Calculated properties

Crystal; Space group; Case; Theory; Remark; Result
transition state of the gas-phase ligand exchange Si(CH3)3(N(CH3)2) + AlCl3 → SiCl(CH3)3 + Al(N(CH3)2)Cl2; -; singlet path; ωB97X-D3(BJ); -; "magnitude of the imaginary vibrational frequency 144 cm^-1; Σq_Hirshfeld (atoms of reactant 1) 0.08 e"
interstitial P at the Σ7 (321)[-111] symmetric tilt grain boundary in bcc W; -; one P atom per 0.38 nm² of boundary, pulled along its normal at 0 K with the lateral lattice held, 60-site bicrystal 5.5 Å across at its narrowest with boundaries 13 Å apart, strain counted from the clean bicrystal's length, tension positive; r2SCAN; -; normal stress at 14.25% strain 30.1 GPa
C2H6 adsorbed on Si-terminated MnP-type RhSi(011) (axes b < a < c); -; -; rev-vdW-DF2; -; "ΔE_ZPE upon adsorption 0 eV; Bader net charge Q_ads -0.03 e; work function change upon adsorption at one adsorbate per 1.58 nm² -0.10 eV; wavenumber of the stiffest harmonic adsorbate mode 3004 cm^-1"
β-Si3N4(0001) (initially 6.0 F/nm² + 6.0 NH/nm²) after 2.0 (N → 3 F) exchanges per nm²; -; 1.50 nm² cell; r²SCAN+rVV10; a rebuilt layer, which a real surface needn't reach; broken back-bond count per simulation cell 3
amorphous InGaZnO4 (cooled at 270 K/ps); -; Ga atom (bonded to 5 O at 1.83 to 2.09 Å), defect-free, quenched sample 3; r²SCAN with semicore states; "such values missed their lab check; a learned potential made the glass"; C_Q (e²qQ/h) of ⁷¹Ga -19.0 MHz
monoclinic HfO2; P21/c; Sn on Hf's site, net spin 1 μB at charge -1 and 0 μB at charge -2; HSE06; "one charge is never the lowest (negative U); such energies were too low in their lab check"; "vertical emission energy for radiative electron capture at charge state -1 0.27 eV; vertical optical transition energy for electron ionization at q = -2 2.56 eV"
OH-covered amorphous SiO2 (4.1 nm⁻²); -; etch step (*O)3Si(OH) + HF(g) + NH3(g) → (*O)2SiF(OH) + *OH + NH3(g) (HF breaking the Si-O back bond, with NH3 as the proton's relay), at a site where one Si atom starts bonded to O at 1.60, O at 1.63, O at 1.64, O at 1.64 Å, 1.45 nm² cell; ωB97M-V//r²SCAN+rVV10 with a CCSD(T) cluster correction; "not checked against measurements; a better way to the gas may need less; one patch of a glass that a learned potential made; one site of one small amorphous model; the surface is metastable, as it has a lower form"; energy change on desorption of the gaseous product 0.64 eV
H adatom adjacent to a vacant W site in suspended monolayer 2H-WS2; -; -; r²SCAN+rVV10; "a lower bound, as the guest's own compounds aren't counted; not checked against measurements"; "ΔEf, neutral charge state, W-rich, H supplied by H2 gas 6.30 eV; ΔEf, neutral charge state, S-rich, H supplied by H2 gas 3.75 eV"
a-Al2O3/ZnO(11-20); -; "O atom (bonded to 3 Zn at 1.88 to 1.91 Å; 0.8 Å into the ZnO from the interface) in a stack"; HSE06; one small model of the interface; IAO partial charge on O in the ground state -1.40 e
a-In–Ga–Zn–O with cation ratio In:Ga:Zn = 2:1:3; -; "Zn atom (bonded to 4 O; 3.54 Å from the defect) at an O vacancy (charge +2; the missing O was bonded to 1 In, 1 Ga and 2 Zn; nearest metals Zn at 2.1 Å, Zn at 2.1 Å, In at 2.4 Å, Ga at 2.6 Å and In at 3.0 Å)"; LAK on r²SCAN geometries; "such values missed their lab check; a learned potential made the glass"; electric quadrupole interaction constant C_Q(⁶⁷Zn) -6.3 MHz
clean (110) surface of molybdenum; -; "surface Mo atom (bonded to 10 Mo, and to Cl and In of the adsorbate; 0.1 Å above the adsorbate-free surface's top heavy atom) beside reacted InCl3 (split into In (on Mo) and 3 × Cl (on Mo)), coverage 0.89 per nm²"; r²SCAN on r²SCAN+rVV10 geometries; other products may be lower; "Bader atomic charge q(Mo) in the electronic ground state 0.17 e; q_Bader(Mo) with the core hole (hole charge included) -0.27 e"
surface reaction cyclo[C(CH)CCCHCH](ads) → CHCCHCHCC(ads) on PtSi(011) with Si termination (b < a < c setting); -; -; harmonic transition-state theory on r²SCAN+rVV10//rev-vdW-DF2; the same calculation in rev-vdW-DF2 missed its lab check on barriers; "log10 of the rate constant of the forward reaction in s⁻¹ at 200 °C -14.4; log10 of the rate constant of the forward reaction in s⁻¹ at 300 °C -9.4; log10 of the rate constant of the forward reaction in s⁻¹ at 400 °C -5.8; common logarithm of the rate constant of the back reaction in s⁻¹ at 300 °C -5.8"